Calculated properties

crystal; space group; method; density [g/cm³]; energy above competing phases [meV/atom]; cohesive energy [eV/atom]; states at Fermi level [per eV per atom]
Cu1 O2 Pd1; I4_1/amd, no. 141; r2SCAN; 7.20; 31; 4.10; 0.20